Simulation summary

L1_2 Al3Sc(111) homojunction at an interfacial H coverage of 8.1 atoms nm⁻², stack given from the bottom upwards, close-packed rows parallel, two leads in alignment
functional: RPBE
remark: the same calculation in r2SCAN missed its lab check; an idealized interface; a lower structure may exist
minimum work of separation: 1.14 J/m2

reaction Ir(CH3CH(CH2)CH3)F5* → Ir(CH3C(CH2)CH3)F5* + H* on Al/Ir-terminated IrAl(110)
functional: harmonic transition-state theory on RPBE//rev-vdW-DF2
log10 of the backward rate constant in site⁻¹ s⁻¹ at 300 °C and unit coverages: 3.9

the intermediate in the aqueous cleavage of the Si-N bond of Si(NHSiH3)3-NH2 (a cluster model of silicon nitride) by water, 3 further explicit waters, in pure water, associative path; at this point: adduct
functional: ωB97M-V/SMD//B3LYP-D4
Wiberg bond order (WBO) of the silicon–nitrogen bond to the leaving group: 0.34
IAO-derived charge of the silicon center: 1.72 e
IAO charge on the leaving N: -0.77 e
Si-O Wiberg bond order (new bond): 0.67

dissociative electron ionisation of isolated Mo(OH) (products: Mo⁺, OH, 2 e⁻)
functional: ωB97M-V//ωB97X-D3(BJ)
remark: not checked against measurements
thermochemical onset at 0 K: 10.53 eV